Calculations on LaAu2Zn2 (space group I4/mmm) with DFT-HSE06 yield a density of states within about 0.2 eV of the Fermi level of 0.480 states/eV per atom.
Calculations on the (001) face of HfCoSi2 (space group Cmcm) (7.8 Å thin film) with AM05 yield a density of states within about 0.2 eV of the Fermi level of 0.526 states/eV per atom.
With DFT-PBEsol, we obtain for the (101) face of Co2CuAl3 (space group P4/mmm) (10.8 Å thin film) a density of states within about 0.2 eV of the Fermi level of 0.615 states/eV per atom.
Calculations on the (110) face of HfPd2In (space group P4/mmm) (9.5 Å thin film) with DFT-r2SCAN yield a density of states within about 0.2 eV of the Fermi level of 0.514 states/eV per atom.
Calculations on the (010) face of La5YAs6 (space group C2/m) (19.3 Å thin film) with vdW-DF3-opt1 yield a density of states within about 0.2 eV of the Fermi level of 0.210 states/eV per atom.
Calculations on the (101) surface of Ba4SnP (space group P4/mmm) (13.7 Å film) with DFT-r2SCAN yield a density of states within about 0.2 eV of the Fermi level of 0.578 states/eV per atom.
Calculations on the (110) surface of Ta3Ru (space group Fm-3m) (6.8 Å film) with r2SCAN+SOC yield a density of states within about 0.2 eV of the Fermi level of 0.950 states/eV per atom.
Calculations on a nanosheet of VSnSSe3 (space group Pm) (2-layer) with DFT (LDA) yield a density of states within about 0.2 eV of the Fermi level of 0.571 states/eV per atom and a largest spin moment on one atom of 0.876 μB.
Calculations on Ru2IrCuAl2 (space group P4/mmm) with DFT-HSE06 yield a density of states within about 0.2 eV of the Fermi level of 0.557 states/eV per atom.
Calculations on the (100) surface of Sc2Ti2Ge2N (space group I4/mmm) (10.0 Å film) with DFT-PBEsol yield a density of states within about 0.2 eV of the Fermi level of 0.896 states/eV per atom.
Calculations on H-phase Ti2AlN with MS-PBEl yield a density of states within about 0.2 eV of the Fermi level of 0.437 states/eV per atom.
With r2SCAN+SOC, we obtain for the (110) face of La4YCu5 (space group P4/mmm) (5.0 Å thin film) a density of states within about 0.2 eV of the Fermi level of 1.212 states/eV per atom.
With DFT-HSE06, we obtain for MnPt5 (space group Cmmm) a density of states within about 0.2 eV of the Fermi level of 0.480 states/eV per atom, a spin polarisation near the Fermi level of 24.16 % and a largest spin moment on one atom of 4.310 μB.
With r2SCAN+rVV10, we obtain for the (001) face of V2MnPd8 (space group C2/m) (11.7 Å thin film) a density of states within about 0.2 eV of the Fermi level of 0.771 states/eV per atom, a spin polarisation near the Fermi level of 48.96 % and a largest spin moment on one atom of 4.283 μB.
With mBEEF, we obtain for barium iridium trioxide (space group P63mc) a density of states within about 0.2 eV of the Fermi level of 0.500 states/eV per atom.
With DFT-HSE06, we obtain for the (11-20) face of BaCaIrGa (space group R3m) (8.6 Å thin film) a density of states within about 0.2 eV of the Fermi level of 0.515 states/eV per atom.
With BEEF-vdW, we obtain for the (010) face of MoRuGe4 (space group P21/m) (3.5 Å thin film) a density of states within about 0.2 eV of the Fermi level of 0.922 states/eV per atom.
With DFT-r2SCAN, we obtain for a (100)-oriented film of Ta2WMo6 (around 12 Å in thickness, indices relative to the ordered structure's axes, outermost Mo exchanged for Co) a density of states within about 0.2 eV of the Fermi level of 0.673 states/eV per atom.
Calculations on a (110)-oriented film of BaSr2Zn (~8 Å thick, indexed on the ordered crystal's axes) with DFT-HSE06 yield a density of states within about 0.2 eV of the Fermi level of 0.934 states/eV per atom.
Calculations on the (010) face of Au3Cu2In (space group Cmmm) (6.5 Å thin film) with r2SCAN+SOC yield a density of states within about 0.2 eV of the Fermi level of 0.311 states/eV per atom.
Calculations on the (11-20) surface of NiCu4Al2 (space group R3m) (4.0 Å film) with r2SCAN+rVV10 yield a density of states within about 0.2 eV of the Fermi level of 0.658 states/eV per atom.
Calculations on the (101) face of Zr2Ge (space group I4/mcm) (10.4 Å thin film) with DFT (LDA) yield a density of states within about 0.2 eV of the Fermi level of 0.814 states/eV per atom.
Calculations on the (100) face of YIrZn (space group Cmcm) (4.1 Å thin film) with DFT-PBEsol yield a density of states within about 0.2 eV of the Fermi level of 0.506 states/eV per atom.
Calculations on the (100) face of Co5NiAl6 (space group P2/m) (6.0 Å thin film) with DFT-r2SCAN yield a density of states within about 0.2 eV of the Fermi level of 0.596 states/eV per atom.